Calculated properties

hybrid DFT (HSE06) predicts that tetragonal CuIrIn4 intermetallic (space group #123) (remark: doubtful) has a mixing enthalpy with respect to Fm-3m IrIn2 and Fm-3m CuIn2 of -17.33 meV per atom.